Relaxed structures from a DFT study of Be on Ga's site next to interstitial H in GaAs (F-43m)

They can include metastable forms and reference structures, such as a clean host or a free molecule. Learned potentials proposed many of the starting structures, and made any amorphous part.

A periodic cell (As128BeGa127H), relaxed in HSE06:
257
Lattice="-11.367 11.367 11.367 11.367 -11.367 11.367 11.367 11.367 -11.367" pbc="T T T"
Ga 11.326 8.459 -8.459
As 12.798 7.075 -7.075
As 9.936 9.958 -7.109
As 7.122 12.782 -7.123
Ga 5.682 5.683 -5.683
Ga 11.362 5.663 -5.663
Ga 8.521 8.528 -5.685
As 7.099 4.26 -4.26
As 12.789 4.251 -4.251
As 4.261 7.103 -4.262
As 9.942 7.104 -4.263
As 7.103 9.946 -4.263
As 4.268 12.786 -4.271
Ga 5.673 2.839 -2.839
Ga 11.364 2.834 -2.834
Ga 17.049 2.841 -2.841
Ga 2.841 5.679 -2.84
Ga 8.52 5.682 -2.841
Ga 14.208 5.681 -2.836
Ga 5.682 8.524 -2.842
Ga 11.364 8.523 -2.84
Ga 2.845 11.368 -2.846
Ga 8.526 11.366 -2.844
Ga 5.684 14.208 -2.847
As 7.1 1.42 -1.42
As 12.788 1.417 -1.417
As 18.471 1.426 -1.426
As 4.243 4.244 -1.415
As 9.943 4.262 -1.42
As 15.629 4.262 -1.418
As 1.421 7.104 -1.422
As 7.096 7.098 -1.419
As 12.786 7.104 -1.42
As 4.262 9.946 -1.422
As 9.943 9.945 -1.42
As 1.422 12.788 -1.423
As 7.104 12.787 -1.423
As 4.262 15.63 -1.424
Ga 5.683 -0.003 0.003
Ga 11.366 -0.002 0.003
Ga 17.05 0.006 -0.006
Ga 2.788 2.819 -0.017
Ga 8.523 2.841 0.001
Ga 14.208 2.841 0.003
Ga 5.67 5.673 -0.001
Ga 11.365 5.683 0.001
Ga 2.841 8.525 -0.001
Ga 8.52 8.521 -0.001
Ga 0.002 11.368 0.003
Ga 5.684 11.366 -0.002
Ga 2.843 14.207 -0.003
Ga 0.003 17.051 0.003
H 0.721 -0.72 0.718
As 7.108 -1.421 1.421
As 12.788 -1.422 1.422
As 18.466 -1.417 1.417
As 4.258 1.43 1.409
As 9.946 1.423 1.422
As 15.629 1.422 1.421
As 1.416 4.268 1.417
As 7.104 4.264 1.421
As 12.786 4.264 1.422
As -1.422 7.104 1.421
As 4.261 7.104 1.42
As 9.944 7.105 1.421
As 1.422 9.946 1.422
As 7.103 9.945 1.42
As -1.424 12.787 1.422
As 4.262 12.787 1.42
As 1.42 15.626 1.421
As 1.6 -1.601 1.6
Ga 5.7 -2.845 2.845
Ga 11.368 -2.842 2.842
Ga 17.05 -2.839 2.839
Ga 8.527 0.003 2.844
Ga 14.209 0.001 2.841
Ga 19.915 0.017 2.788
Ga -0.018 2.819 2.788
Ga 5.681 2.846 2.839
Ga 11.366 2.846 2.846
Ga 17.054 2.84 2.841
Ga -2.841 5.679 2.841
Ga 2.839 5.684 2.839
Ga 8.524 5.685 2.843
Ga 14.208 5.683 2.843
Ga -0.001 8.525 2.841
Ga 5.683 8.524 2.842
Ga 11.366 8.526 2.842
Ga -2.847 11.368 2.846
Ga 2.842 11.366 2.842
Ga 8.525 11.364 2.841
Ga -0.003 14.207 2.844
Ga 5.686 14.203 2.841
Ga 2.845 17.034 2.845
Ga 2.908 0.041 2.908
As -1.415 4.244 4.244
As 7.111 -4.267 4.267
As 12.788 -4.263 4.263
As 18.469 -4.262 4.262
As 4.292 -1.431 4.293
As 9.947 -1.42 4.263
As 15.63 -1.42 4.262
As 1.408 1.43 4.258
As 7.104 1.424 4.263
As 12.787 1.422 4.262
As 4.261 4.265 4.262
As 9.947 4.271 4.269
As 15.631 4.262 4.261
As -4.262 7.103 4.261
As 1.42 7.104 4.262
As 7.105 7.106 4.264
As 12.787 7.105 4.263
As -1.422 9.946 4.262
As 4.262 9.946 4.263
As 9.945 9.946 4.263
As -4.271 12.786 4.269
As 1.419 12.787 4.263
As 7.105 12.785 4.262
As -1.425 15.63 4.263
As 4.267 15.622 4.267
Ga 5.686 -5.686 5.686
Ga 11.367 -5.684 5.684
Ga 2.845 -2.845 5.7
Ga 8.531 -2.841 5.686
Ga 14.209 -2.842 5.684
Ga 0.003 -0.003 5.683
Ga 5.704 0.005 5.704
Ga 11.368 0.002 5.684
Ga 17.061 0.001 5.671
Ga -2.84 2.839 5.674
Ga 2.839 2.846 5.681
Ga 8.526 2.847 5.685
Ga 14.21 2.842 5.682
Ga -5.683 5.683 5.682
Ga -0.002 5.673 5.671
Ga 5.684 5.685 5.684
Ga 11.365 5.696 5.694
Ga -2.843 8.524 5.682
Ga 2.841 8.524 5.684
Ga 8.526 8.526 5.688
Ga -0.002 11.366 5.684
Ga 5.684 11.366 5.684
Ga -2.847 14.208 5.685
Ga 2.841 14.203 5.686
As 7.104 -7.105 7.105
As 12.786 -7.104 7.104
As 4.267 -4.267 7.112
As 9.948 -4.262 7.106
As 1.42 -1.421 7.108
As 7.116 -1.423 7.116
As 12.788 -1.42 7.103
As -1.42 1.42 7.101
As 4.262 1.424 7.104
As 9.946 1.423 7.105
As -4.26 4.26 7.099
As 1.42 4.264 7.104
As 7.107 4.268 7.107
As 12.787 4.263 7.103
As -1.42 7.098 7.096
As 4.264 7.106 7.105
As 9.952 7.123 7.123
As -4.263 9.946 7.103
As 1.419 9.945 7.103
As 7.104 9.947 7.104
As -7.124 12.782 7.123
As -1.424 12.787 7.105
As 4.262 12.785 7.106
Ga 11.375 -8.529 8.529
Ga 8.525 -5.683 8.526
Ga 5.686 -2.841 8.531
Ga 11.369 -2.841 8.526
Ga 2.843 0.003 8.527
Ga 8.532 0.002 8.533
Ga 0 2.841 8.523
Ga 5.684 2.847 8.526
Ga 11.367 2.844 8.526
Ga -2.841 5.682 8.52
Ga 2.843 5.685 8.525
Ga 8.527 5.693 8.528
Ga 14.206 5.686 8.521
Ga -5.686 8.528 8.521
Ga -0.001 8.521 8.521
Ga 5.687 8.526 8.527
Ga 11.349 8.579 8.548
Ga -2.844 11.366 8.526
Ga 2.841 11.364 8.526
Ga 8.528 11.359 8.529
As 9.941 -7.105 9.941
As 7.105 -4.262 9.948
As 4.262 -1.42 9.947
As 1.422 1.423 9.947
As 7.104 1.423 9.947
As -1.421 4.262 9.944
As 4.268 4.271 9.948
As 9.947 4.266 9.947
As -4.263 7.104 9.943
As 1.421 7.105 9.945
As 12.775 7.109 9.937
As -1.421 9.945 9.944
As 4.262 9.946 9.945
As -7.109 9.958 9.937
As 12.696 -9.995 9.995
As 9.95 -1.421 9.95
As 7.122 7.123 9.952
As 9.995 10.038 9.995
Be 11.075 -11.075 11.075
Ga -8.459 8.459 11.327
Ga 8.548 8.579 11.35
Ga 8.528 -8.529 11.375
Ga 5.684 -5.684 11.368
Ga 11.36 -5.684 11.361
Ga 2.842 -2.842 11.368
Ga 8.525 -2.841 11.37
Ga 0.002 -0.003 11.366
Ga 5.684 0.002 11.368
Ga -2.835 2.834 11.365
Ga 2.845 2.846 11.366
Ga 8.526 2.844 11.368
Ga -5.663 5.663 11.363
Ga 0.001 5.683 11.365
Ga 5.694 5.696 11.366
Ga -2.84 8.523 11.364
Ga 2.842 8.526 11.366
As 9.995 -9.995 12.696
As 7.104 -7.104 12.787
As 4.262 -4.263 12.788
As 1.422 -1.422 12.788
As 7.103 -1.42 12.789
As -1.417 1.417 12.788
As 4.262 1.422 12.788
As -4.251 4.251 12.79
As 1.421 4.264 12.787
As 7.103 4.263 12.788
As -7.075 7.074 12.798
As -1.42 7.104 12.787
As 4.263 7.105 12.787
As 9.936 7.109 12.776
Ga 5.683 -2.842 14.21
Ga 2.841 0.001 14.209
Ga 0.002 2.841 14.208
Ga 5.682 2.842 14.21
Ga -2.836 5.681 14.208
Ga 2.842 5.683 14.209
Ga 8.521 5.686 14.206
As 4.261 -1.42 15.63
As 1.421 1.422 15.63
As -1.419 4.261 15.629
As 4.261 4.262 15.631
Ga -2.842 2.841 17.05
Ga 2.839 -2.839 17.05
Ga -0.007 0.007 17.051
Ga 5.67 0.001 17.061
Ga 2.841 2.84 17.055
As 4.261 -4.262 18.469
As 1.416 -1.417 18.466
As -1.426 1.426 18.472
Ga 2.788 0.017 19.915

A periodic cell (As128BeGa127H), relaxed in DD-r2SCAN (8.6% exact exchange):
257
Lattice="-11.3152 11.3152 11.3152 11.3152 -11.3152 11.3152 11.3152 11.3152 -11.3152" pbc="T T T"
Ga 11.274 8.421 -8.421
As 9.89 9.913 -7.076
As 7.088 12.724 -7.09
As 12.738 7.043 -7.043
Ga 5.655 5.658 -5.657
Ga 8.481 8.489 -5.66
Ga 11.31 5.638 -5.637
As 7.066 4.241 -4.241
As 12.731 4.232 -4.232
As 4.241 7.071 -4.243
As 9.896 7.072 -4.243
As 7.07 9.902 -4.244
Ga 5.647 2.827 -2.827
Ga 11.312 2.822 -2.821
Ga 16.971 2.829 -2.828
Ga 2.827 5.654 -2.828
Ga 8.481 5.657 -2.828
Ga 14.143 5.655 -2.823
Ga 5.655 8.485 -2.83
Ga 11.312 8.485 -2.827
Ga 2.832 11.316 -2.833
Ga 8.486 11.315 -2.831
Ga 5.658 14.144 -2.834
As 7.068 1.414 -1.414
As 12.729 1.411 -1.41
As 18.387 1.419 -1.419
As 4.224 4.227 -1.409
As 9.898 4.243 -1.414
As 15.557 4.243 -1.412
As 1.414 7.072 -1.415
As 7.063 7.067 -1.413
As 12.727 7.072 -1.413
As 4.242 9.901 -1.416
As 9.898 9.9 -1.414
As 1.415 12.73 -1.417
As 7.071 12.73 -1.417
As 4.242 15.559 -1.418
Ga 5.656 -0.003 0.003
Ga 11.314 -0.002 0.002
Ga 16.972 0.007 -0.006
Ga 2.777 2.808 -0.018
Ga 8.483 2.828 0
Ga 14.142 2.829 0.002
Ga 5.644 5.648 -0.001
Ga 11.312 5.658 0.001
Ga 2.827 8.486 -0.001
Ga 8.481 8.483 -0.001
Ga 0.001 11.316 0.002
Ga 5.657 11.315 -0.002
Ga 2.83 14.143 -0.003
Ga 0.002 16.973 0.003
H 0.715 -0.716 0.717
As 7.075 -1.414 1.414
As 12.729 -1.415 1.415
As 18.381 -1.41 1.41
As 4.238 1.424 1.402
As 9.9 1.417 1.416
As 15.558 1.416 1.414
As 1.409 4.248 1.41
As 7.071 4.245 1.414
As 12.727 4.245 1.415
As -1.416 7.072 1.414
As 4.241 7.072 1.414
As 9.899 7.073 1.414
As 1.414 9.901 1.415
As 7.07 9.901 1.413
As -1.418 12.73 1.416
As 4.242 12.729 1.413
As 1.413 15.555 1.414
As 1.593 -1.594 1.594
Ga 5.672 -2.832 2.832
Ga 11.315 -2.829 2.829
Ga 16.972 -2.826 2.826
Ga 8.487 0.003 2.831
Ga 14.143 0.002 2.828
Ga 19.822 0.018 2.777
Ga -0.018 2.808 2.777
Ga 5.655 2.833 2.826
Ga 11.313 2.834 2.832
Ga 16.976 2.828 2.828
Ga -2.829 5.654 2.828
Ga 2.825 5.658 2.826
Ga 8.485 5.66 2.83
Ga 14.143 5.658 2.829
Ga -0.002 8.486 2.828
Ga 5.657 8.486 2.828
Ga 11.313 8.488 2.829
Ga -2.834 11.316 2.832
Ga 2.828 11.315 2.829
Ga 8.486 11.313 2.828
Ga -0.004 14.143 2.831
Ga 5.659 14.139 2.828
Ga 2.831 16.957 2.832
Ga 2.893 0.041 2.894
As 7.078 -4.247 4.247
As 12.729 -4.243 4.243
As 18.384 -4.242 4.242
As 9.901 -1.413 4.243
As 15.558 -1.413 4.242
As 1.401 1.424 4.239
As 7.071 1.418 4.243
As 12.729 1.416 4.243
As -1.41 4.227 4.225
As 4.241 4.246 4.242
As 15.559 4.243 4.242
As 9.901 4.251 4.249
As -4.243 7.071 4.242
As 1.413 7.072 4.242
As 7.072 7.074 4.245
As 12.728 7.074 4.244
As -1.417 9.901 4.243
As 4.242 9.901 4.243
As 9.899 9.901 4.243
As 1.412 12.729 4.243
As 7.072 12.728 4.243
As -1.419 15.559 4.243
As 4.247 15.552 4.247
As 4.272 -1.424 4.273
Ga 16.982 0.002 5.645
Ga -2.828 2.827 5.648
Ga -0.002 5.648 5.645
Ga 5.659 -5.66 5.66
Ga 11.315 -5.657 5.658
Ga 2.831 -2.832 5.673
Ga 8.491 -2.828 5.66
Ga 14.144 -2.828 5.657
Ga 0.002 -0.003 5.657
Ga 5.677 0.005 5.678
Ga 11.315 0.002 5.658
Ga 2.825 2.833 5.656
Ga 8.486 2.834 5.658
Ga 14.144 2.83 5.656
Ga -5.658 5.658 5.656
Ga 5.657 5.659 5.658
Ga 11.313 5.67 5.668
Ga -2.831 8.485 5.656
Ga 2.828 8.486 5.657
Ga 8.487 8.487 5.661
Ga -0.003 11.315 5.658
Ga 5.657 11.315 5.658
Ga -2.835 14.144 5.659
Ga 2.827 14.139 5.66
As 7.071 -7.072 7.072
As 12.728 -7.071 7.071
As 4.247 -4.247 7.079
As 9.902 -4.243 7.073
As 1.413 -1.414 7.075
As 7.083 -1.416 7.083
As 12.729 -1.413 7.071
As -1.415 1.414 7.068
As 4.242 1.418 7.072
As 9.9 1.417 7.072
As 15.563 1.413 7.064
As -4.242 4.241 7.067
As 1.413 4.245 7.071
As 7.073 4.249 7.074
As 12.728 4.244 7.071
As -1.414 7.067 7.064
As 4.244 7.074 7.073
As 9.906 7.09 7.089
As -4.245 9.901 7.071
As 1.412 9.9 7.071
As 7.07 9.902 7.071
As -7.091 12.724 7.089
As -1.418 12.73 7.072
As 4.242 12.728 7.073
Ga 11.324 -8.488 8.489
Ga 8.486 -5.657 8.487
Ga 5.659 -2.828 8.492
Ga 11.317 -2.828 8.486
Ga 2.83 0.003 8.488
Ga 8.493 0.003 8.494
Ga 0 2.828 8.484
Ga 5.658 2.834 8.487
Ga 11.315 2.831 8.487
Ga -2.829 5.657 8.481
Ga 2.829 5.66 8.485
Ga 8.488 5.667 8.488
Ga 14.14 5.66 8.482
Ga -5.66 8.489 8.482
Ga -0.002 8.483 8.482
Ga 5.66 8.487 8.487
Ga 11.297 8.538 8.508
Ga -2.832 11.315 8.487
Ga 2.827 11.313 8.486
Ga 8.488 11.306 8.489
As 12.643 -9.946 9.947
As 9.895 -7.072 9.896
As 7.072 -4.243 9.903
As 4.242 -1.413 9.902
As 9.904 -1.414 9.905
As 1.415 1.417 9.901
As 7.072 1.417 9.901
As -1.415 4.243 9.898
As 9.901 4.247 9.901
As 4.248 4.251 9.902
As -4.244 7.072 9.897
As 1.413 7.073 9.899
As 7.088 7.09 9.906
As 12.716 7.077 9.891
As -7.077 9.913 9.891
As -1.415 9.9 9.898
As 4.242 9.901 9.9
As 9.946 9.987 9.947
Be 11.025 -11.025 11.025
Ga 8.488 -8.488 11.324
Ga 5.657 -5.657 11.316
Ga 11.308 -5.657 11.309
Ga 2.828 -2.829 11.316
Ga 8.486 -2.828 11.317
Ga 0.001 -0.002 11.314
Ga 5.657 0.002 11.316
Ga -2.822 2.822 11.313
Ga 2.832 2.834 11.314
Ga 8.486 2.831 11.316
Ga -5.638 5.638 11.31
Ga 0 5.658 11.313
Ga 5.667 5.67 11.314
Ga -8.422 8.421 11.274
Ga -2.828 8.485 11.312
Ga 2.828 8.488 11.314
Ga 8.507 8.538 11.298
As 9.946 -9.947 12.643
As 7.07 -7.071 12.729
As 4.242 -4.243 12.73
As 1.414 -1.415 12.73
As 7.07 -1.413 12.73
As -1.411 1.411 12.73
As 4.242 1.416 12.729
As -4.233 4.232 12.731
As 1.414 4.245 12.728
As 7.07 4.244 12.729
As -7.043 7.043 12.739
As -1.414 7.072 12.728
As 4.243 7.074 12.729
As 9.89 7.077 12.717
Ga 5.657 -2.828 14.145
Ga 2.827 0.001 14.144
Ga 0.001 2.829 14.143
Ga 5.655 2.83 14.145
Ga -2.824 5.655 14.143
Ga 2.829 5.658 14.144
Ga 8.481 5.66 14.141
As 4.241 -1.413 15.559
As 1.414 1.416 15.558
As 7.063 1.413 15.564
As -1.413 4.243 15.558
As 4.241 4.243 15.56
Ga 2.825 -2.826 16.972
Ga -0.007 0.007 16.973
Ga 5.644 0.002 16.983
Ga -2.829 2.829 16.972
Ga 2.827 2.828 16.976
As 4.241 -4.242 18.385
As 1.409 -1.41 18.382
As -1.42 1.419 18.387
Ga 2.777 0.018 19.823

A periodic cell (As128BeGa127H), relaxed in r2SCAN:
257
Lattice="-11.3358 11.3358 11.3358 11.3358 -11.3358 11.3358 11.3358 11.3358 -11.3358" pbc="T T T"
Ga 11.293 8.437 -8.437
As 12.761 7.056 -7.056
As 9.908 9.932 -7.089
As 7.101 12.747 -7.103
Ga 5.666 5.668 -5.668
Ga 8.497 8.505 -5.67
Ga 11.33 5.648 -5.648
As 4.249 7.084 -4.25
As 9.914 7.086 -4.251
As 7.083 9.92 -4.251
As 7.079 4.249 -4.249
As 12.754 4.24 -4.24
Ga 5.658 2.832 -2.832
Ga 11.332 2.827 -2.827
Ga 17.002 2.834 -2.833
Ga 2.832 5.664 -2.833
Ga 8.496 5.667 -2.833
Ga 14.168 5.666 -2.829
Ga 5.665 8.501 -2.835
Ga 11.332 8.5 -2.832
Ga 2.837 11.337 -2.839
Ga 8.502 11.336 -2.836
Ga 5.668 14.17 -2.839
As 7.081 1.417 -1.416
As 12.752 1.413 -1.413
As 18.42 1.422 -1.422
As 4.232 4.234 -1.411
As 9.916 4.251 -1.417
As 15.586 4.25 -1.415
As 1.416 7.085 -1.418
As 7.076 7.08 -1.416
As 12.751 7.085 -1.416
As 4.25 9.919 -1.418
As 9.916 9.918 -1.417
As 1.417 12.753 -1.419
As 7.084 12.753 -1.419
As 4.25 15.587 -1.421
Ga 5.667 -0.003 0.003
Ga 11.334 -0.002 0.002
Ga 17.003 0.007 -0.006
Ga 2.781 2.813 -0.018
Ga 8.499 2.834 0
Ga 14.168 2.834 0.002
Ga 5.655 5.658 -0.002
Ga 11.333 5.668 0.001
Ga 2.832 8.502 -0.001
Ga 8.497 8.499 -0.001
Ga 0.001 11.337 0.002
Ga 5.667 11.335 -0.002
Ga 2.835 14.168 -0.003
Ga 0.002 17.004 0.003
H 0.715 -0.715 0.715
As 7.088 -1.416 1.417
As 12.752 -1.418 1.418
As 18.415 -1.413 1.413
As 4.246 1.427 1.404
As 9.918 1.42 1.418
As 15.586 1.418 1.417
As 1.412 4.256 1.413
As 7.084 4.253 1.416
As 12.751 4.252 1.417
As -1.419 7.085 1.417
As 4.249 7.085 1.416
As 9.917 7.086 1.417
As 1.417 9.919 1.418
As 7.083 9.919 1.416
As -1.42 12.753 1.418
As 4.25 12.752 1.416
As 1.416 15.583 1.417
As 1.597 -1.597 1.597
Ga 5.683 -2.837 2.837
Ga 11.336 -2.834 2.834
Ga 17.003 -2.831 2.831
Ga 8.503 0.003 2.836
Ga 14.169 0.002 2.833
Ga 19.859 0.018 2.782
Ga -0.019 2.813 2.782
Ga 5.665 2.839 2.831
Ga 11.334 2.839 2.838
Ga 17.007 2.833 2.833
Ga -2.834 5.664 2.833
Ga 2.83 5.669 2.831
Ga 8.5 5.67 2.835
Ga 14.169 5.668 2.835
Ga -0.002 8.502 2.833
Ga 5.667 8.501 2.834
Ga 11.334 8.503 2.834
Ga -2.839 11.337 2.838
Ga 2.833 11.335 2.834
Ga 8.501 11.334 2.833
Ga -0.004 14.168 2.836
Ga 5.67 14.165 2.833
Ga 2.836 16.988 2.837
Ga 2.898 0.042 2.899
As 18.418 -4.249 4.25
As 15.586 -1.416 4.25
As 1.403 1.427 4.247
As -1.412 4.234 4.233
As 4.249 4.254 4.25
As 15.587 4.25 4.249
As -4.251 7.084 4.249
As 1.415 7.085 4.25
As 7.091 -4.255 4.255
As 12.752 -4.251 4.251
As 4.279 -1.426 4.28
As 9.919 -1.415 4.251
As 7.084 1.421 4.251
As 12.752 1.419 4.25
As 9.919 4.259 4.257
As 7.085 7.087 4.252
As 12.751 7.086 4.251
As -1.419 9.919 4.25
As 4.25 9.919 4.251
As 9.917 9.919 4.251
As 1.415 12.752 4.251
As 7.085 12.751 4.251
As -1.421 15.587 4.251
As 4.254 15.58 4.255
Ga 5.67 -5.67 5.67
Ga 11.336 -5.668 5.668
Ga 2.836 -2.837 5.684
Ga 8.506 -2.833 5.67
Ga 14.17 -2.833 5.668
Ga 0.002 -0.003 5.668
Ga 5.687 0.005 5.688
Ga 11.336 0.002 5.668
Ga 17.013 0.002 5.655
Ga -2.833 2.832 5.658
Ga 2.83 2.839 5.666
Ga 8.502 2.839 5.669
Ga 14.17 2.835 5.666
Ga -5.668 5.668 5.666
Ga -0.002 5.658 5.655
Ga 5.667 5.67 5.668
Ga 11.334 5.681 5.678
Ga -2.836 8.501 5.666
Ga 2.833 8.501 5.668
Ga 8.502 8.503 5.672
Ga -0.003 11.335 5.668
Ga 5.668 11.335 5.668
Ga -2.84 14.17 5.669
Ga 2.833 14.165 5.67
As 7.084 -7.085 7.085
As 12.751 -7.084 7.084
As 4.254 -4.255 7.092
As 9.92 -4.25 7.086
As 1.416 -1.416 7.088
As 7.095 -1.419 7.096
As 12.752 -1.415 7.084
As -1.417 1.417 7.081
As 4.25 1.421 7.085
As 9.918 1.42 7.085
As 15.592 1.416 7.077
As -4.249 4.249 7.08
As 1.416 4.253 7.084
As 7.086 4.256 7.087
As 12.751 4.252 7.083
As -1.417 7.08 7.077
As 4.251 7.087 7.086
As 9.924 7.103 7.102
As -4.252 9.92 7.083
As 1.415 9.919 7.084
As 7.083 9.92 7.084
As -7.104 12.747 7.102
As -1.42 12.753 7.085
As 4.25 12.751 7.086
Ga 11.344 -8.505 8.505
Ga 8.502 -5.667 8.502
Ga 5.67 -2.833 8.507
Ga 11.337 -2.833 8.502
Ga 2.835 0.003 8.504
Ga 8.508 0.003 8.509
Ga -0.001 2.834 8.5
Ga 5.668 2.839 8.502
Ga 11.335 2.836 8.502
Ga -2.834 5.667 8.497
Ga 2.834 5.67 8.501
Ga 8.503 5.678 8.504
Ga 14.166 5.67 8.497
Ga -5.671 8.505 8.497
Ga -0.002 8.499 8.497
Ga 5.671 8.503 8.503
Ga 11.317 8.554 8.523
Ga -2.837 11.336 8.503
Ga 2.832 11.334 8.502
Ga 8.504 11.327 8.505
As 9.913 -7.085 9.914
As 7.085 -4.25 9.921
As 4.25 -1.415 9.92
As 9.922 -1.417 9.923
As 1.417 1.42 9.919
As 7.084 1.42 9.919
As -1.418 4.251 9.917
As 4.256 4.259 9.92
As 9.919 4.255 9.919
As -4.252 7.085 9.915
As 1.416 7.086 9.917
As 7.101 7.103 9.924
As 12.739 7.089 9.909
As -7.09 9.932 9.909
As -1.418 9.918 9.917
As 4.25 9.919 9.918
As 12.664 -9.966 9.967
As 9.966 10.007 9.967
Be 11.05 -11.05 11.05
Ga 8.504 -8.505 11.345
Ga 5.668 -5.668 11.337
Ga 11.329 -5.668 11.329
Ga 2.834 -2.834 11.337
Ga 8.501 -2.833 11.338
Ga 0.001 -0.002 11.335
Ga 5.667 0.002 11.337
Ga -2.828 2.827 11.333
Ga 2.837 2.839 11.335
Ga 8.502 2.836 11.336
Ga -5.649 5.648 11.331
Ga 0 5.668 11.334
Ga 5.677 5.681 11.334
Ga -8.437 8.437 11.294
Ga -2.833 8.5 11.333
Ga 2.833 8.503 11.335
Ga 8.523 8.554 11.318
As 9.966 -9.966 12.665
As 9.908 7.089 12.74
As 7.084 -7.084 12.752
As 4.25 -4.251 12.753
As 1.417 -1.418 12.753
As 7.083 -1.415 12.753
As -1.414 1.413 12.753
As 4.25 1.419 12.753
As -4.24 4.24 12.755
As 1.417 4.252 12.752
As 7.083 4.252 12.752
As -7.057 7.056 12.762
As -1.417 7.085 12.752
As 4.25 7.086 12.752
Ga 5.667 -2.833 14.17
Ga 2.832 0.001 14.17
Ga 0.001 2.834 14.169
Ga 5.665 2.835 14.171
Ga -2.829 5.666 14.169
Ga 2.834 5.668 14.169
Ga 8.497 5.67 14.167
As 4.249 -1.416 15.587
As 1.416 1.418 15.587
As 7.076 1.416 15.592
As -1.416 4.25 15.587
As 4.249 4.25 15.588
Ga 2.83 -2.831 17.003
Ga -0.007 0.007 17.004
Ga 5.655 0.002 17.014
Ga -2.834 2.834 17.003
Ga 2.832 2.833 17.008
As 4.249 -4.249 18.418
As 1.412 -1.413 18.416
As -1.422 1.422 18.421
Ga 2.781 0.018 19.859
